DFT-PBEsol gives the band of the antisymmetric Ru-C stretch of CH bonded to two C and Ru (one mode per cell) at the reacting site after the step O-H* + RuCp2 → O-Ru(C5H5)* + CpH on α-cristobalite SiO2(101) with 4.9 single silanols per nm² (1.6 nm² cell) (remark: not checked against measurements; the product may have lower forms) an out-of-plane IR intensity per cell of 1.2 km/mol.

DFT-PBEsol predicts that the band of the antisymmetric N-H stretch of NH2 bonded to Si (4 modes per cell) on Si(100)-(2×1) surface made up of H–Si–Si–NH2 dimers with all NH2 groups on one side of the row (computational cell 1.2 nm² in area) (remark: not checked against measurements) has an out-of-plane IR intensity per cell of 3.9 km/mol.